Computed values

Ba$_{2}$CaMnO$_{6}$ in Fm$\bar{3}$m, #225, Ru$_{\mathrm{Mn}}$ center, 1 in 4 by OFR2 → density of states within about 0.4 eV of the Fermi energy 0.650 states/eV per atom, spin polarization around the Fermi energy 50.24 %, total spin magnetic moment of the cell 5.025 Bohr magnetons, maximum local spin moment 1.635 Bohr magnetons